First-principles data

Calculations on a Zn atom (bonded to 4 O; 2.42 Å from the defect) at interstitial H (charge -1; as a hydroxyl; nearest metals Zn at 2.4 Å, Zn at 2.4 Å, Ga at 2.7 Å, In at 3.0 Å and Zn at 3.4 Å) in amorphous InGaZnO4 with a low mass density of 5.24 g cm⁻³ with HSE06 on r²SCAN geometries (remark: such values missed their lab check; a learned potential made the glass; metals trap two of the electrons, and in HSE06 such forms are almost never as stable as charge +1; includes a lasting rearrangement of the glass) yield a quadrupole coupling C_Q of ⁶⁷Zn of -19.4 MHz.